crystal, space group, case, experimental value, method, remark, result
Mn4LaCaAs4, P4/mmm, -, -, HSE06, -, C44 -15.55 GPa; largest single-site spin moment (m_max) 4.415 Bohr magnetons
Cu2ZnCdGa2S6, P1, "+2.4% biaxial strain in the (001) plane, other dimensions held", -, PBEsol, -, E(ε) − E(0) 12.52 meV/atom; average in-plane stress (tensile positive) 4.080 GPa
C4HN5, P2_1/c, +0.8% biaxial strain in the (010) plane, -, r2SCAN+D3(BJ), -, directionally averaged hole effective mass (harmonic mean) 5.614 m_e
CrGeAl2, I4/mmm, at 20 GPa, -, r2SCAN, -, magnetization M 0.00 μB/atom
In2NiIr2Zr3Mg, Amm2, -, -, AM05, doubtful: it includes the strain energy of another functional's geometry, ΔEf -0.56 eV/atom
PbV3C, Cmcm, -, -, TM, -, density of states within about 0.2 eV of the Fermi energy 0.674 states/eV per atom
In4Co3FeTi8, P1, at 8 GPa, -, PBEsol, -, average volume per atom 15.3 Å^3/atom
VTaHf5C3, P3m1, -, -, r2SCAN+SOC, -, magnetization M 0.18 μB/atom
NiCuSbS3, P2_12_12_1, +0.5% biaxial strain in the (001) plane, -, HSE06, -, calculated bandgap 1.44 eV
NiTa8C4S8, R-3m, -0.5% biaxial strain in the (0001) plane, -, PBEsol, -, density of states within about 0.4 eV of the Fermi energy 0.341 states/eV per atom; spin polarisation in the vicinity of the Fermi level -5.45 %; largest single-site spin moment (m_max) 0.383 Bohr magnetons; E(ε) − E(0) 0.754 meV/atom; average in-plane stress (tensile positive) -1.216 GPa
FePtCuNi2, Pm, Pm order with 43% unlike pairs, -, MACE-MPA-0 (machine-learned potential), -, relative energy vs. the Pm ordering with 47% heteroatomic pairs -6.386 meV/atom
Cs2SiH6, Fm-3m, +2% uniaxial strain along [001], -, HSE06, doubtful, directionally averaged hole effective mass (harmonic mean) 1.916 m_e
AgPd2Eu2, C2/c, -, -, HSE12, -, average volume per atom 24.3 Å^3/atom
Ni3Co4, I4/mmm, -, -, EAM (force field), -, GH 71.95 GPa; VRH-averaged elastic modulus E 190.4 GPa; C11 303.9 GPa; C12 81.15 GPa; C13 153.8 GPa; C33 227.5 GPa
TiAg2N2, P-3m1, -, -, PBEsol, -, compression modulus 168 GPa
Pd2Co2Fe7Mn3, P4mm, on the lattice of Mn3Fe7Pt2Pd2, -, r2SCAN, -, magnetization M 2.47 μB/atom
Sc5SbBi4, I4/m, -, -, MACE-MPA-0 (machine-learned potential), -, ΔEf -0.72 eV/atom
In3N2Sb, P31m, -1% uniaxial strain along [0001], -, r2SCAN, -, "density of states within about 0.4 eV of the Fermi energy 0.193 states/eV per atom; E(ε) − E(0) 0.838 meV/atom; σ (uniaxial, tension positive) -1.254 GPa"
SnZnCu2S4, Pmc2_1, -, -, optB88-vdW, doubtful: it includes the strain energy of another functional's geometry, relative energy vs. Pmn21 ordering 33.80 meV/atom
NiSrSO6, P312, -, -, PBEsol, -, electron band mass 2.70 m_e
AgNi8, I4/mmm, -, -, PBEsol+DMFT, -, largest local d moment surviving at long times in the paramagnet 0.349 Bohr magnetons; largest instantaneous d-shell magnetic moment 1.034 Bohr magnetons; quasiparticle mass enhancement 1/Z 2.389
C16H8Br2As2O2, P2_1/c, -, -, r2SCAN+rVV10, "doubtful: the cells may differ in a second way, such as a distortion that only some of them made, so their differences needn't come from the stated change", directionally averaged hole effective mass (harmonic mean) 0.377 m_e
HgLi2GeS3Se, P1, P1 order with 50% unlike pairs, -, r2SCAN, -, average volume per atom 22.2 Å^3/atom
Zr3Y5N8, R-3m, -, -, PBEsol, -, lowest q = 0 optical phonon frequency ν_opt (minus sign if imaginary) 149.6 cm-1
HfMnSe4, C2/m, -, -, rVV10, -, average volume per atom 23.7 Å^3/atom
PdGeS2Te, C2/m, -, -, LDA, -, calculated bandgap 0.74 eV
Mo3IrPtAl3, P3, P3 order with 50% unlike pairs, -, r2SCAN+rVV10, -, ΔEf -0.25 eV/atom
monoclinic As2Te3, -, -0.8% biaxial strain in the (100) plane, unstrained As2Te3 (C2/m): band gap 1.0 eV (298 K), HSE06+D3, -, calculated lowest direct band-gap energy E_dir 0.846 eV; E(ε) − E(0) 0.942 meV/atom; average in-plane stress (tensile positive) -0.658 GPa
1T-VSe2, -, at 0.5 GPa, -, rVV10, -, magnetization M 0.26 μB/atom
MnAl2Mg2S6, C2/m, -, -, SCAN, -, calculated bandgap 1.51 eV
AlGaInSb3, Cm, -3% uniaxial strain along [001], -, r2SCAN, -, lowest q = 0 optical phonon frequency ν_opt (minus sign if imaginary) 50.08 cm-1
BiIn2Ag, R3m, -, -, r2SCAN, -, density of states within about 0.2 eV of the Fermi energy 0.340 states/eV per atom; average Fermi velocity 10.47 10⁵ m/s